Calculated properties

Task: estimate the a hydrogen-like model (on r2SCAN's band mass) result for a H interstitial (Hᵢ) in AlInO₃ (Pnma, no. 62) (remark: a hydrogen-like estimate).
Answer: interstitial hydrogen's donor level below the conduction-band bottom, by DD-RSH-CAM 0.01 eV and defect's deepest level by DD-RSH-CAM, from the nearer band edge 0.01 eV

Q: What does r2SCANh give for Bi₄O₂₈PdSn₇Y₄ (P1, no. 1)?
A: The formation energy is -2.13 eV/atom.